Calculated properties

According to PET-OMat-S (machine-learned potential), ZnAgMn<sub>6</sub>CN in P4mm, No. 99 (1 + 1 superlattice) has a formation energy per atom of -0.11 eV per atom. At the PBEsol+SOC level, Cu<sub>3</sub>TeSe in P4mm, No. 99 (1 + 1 superlattice) shows a D(E) averaged from about 0.4 eV below to about 0.4 eV above E<sub>F</sub> of 0.385 states/eV per atom. According to PET-OMAD-S (machine-learned potential), Ga<sub>3</sub>InAs<sub>2</sub>SbP in Pm, No. 6 (1 + 1 superlattice) has a formation energy per atom of -0.20 eV per atom. According to PBE+D3(BJ), ordered Hg<sub>0.5</sub>Zn<sub>0.5</sub>S in P3m1, No. 156 has a formation energy per atom of -0.49 eV per atom. At the PET-OMat-S+D3(BJ) (machine-learned potential) level, ordered InI<sub>0.5</sub>Br<sub>0.5</sub> in Amm2, No. 38 (3 + 3 superlattice) shows a formation energy per atom of -0.78 eV per atom. At the revPBE+D3 level, a 2D sheet of lead diiodide shows a formation energy per atom of -0.89 eV per atom. According to LDA, Mn<sub>2</sub>S<sub>2</sub>TeSe in P2/m, No. 10 (2 + 2 superlattice) has a total magnetic moment per atom of 0.87 μ_B/atom. At the PBEsol+D3 level, In<sub>4</sub>P<sub>2</sub>SbAs in P-4m2, No. 115 (2 + 2 superlattice) shows a formation energy per atom of -0.13 eV per atom.